LuYGe₂O₇ (C2)
functional: r²SCAN+D3(BJ)
remark: doubtful: the cell and its end members may not have kept one structure
alloy formation enthalpy from the C2/m parent compounds Lu₂Ge₂O₇ and Y₂Ge₂O₇: -3.062 meV atom⁻¹